Simulation summary

O8VWZr2 (No. 65), biaxially strained by -0.5% in the (001) plane; r2SCAN; volume 12.0 Å³ per atom
ordered Hf0.75Zr0.25N (No. 65), under uniaxial strain of +0.5% in the [001] direction; PET-OMat-S (machine-learned potential); volume 11.8 Å³ per atom
AsB2Sb (No. 160); PET-OMAD-S (machine-learned potential); volume 15.7 Å³ per atom
SSeW (No. 164), biaxially strained by +2.4% in the (0001) plane; GFN1-xTB (tight binding); volume 18.7 Å³ per atom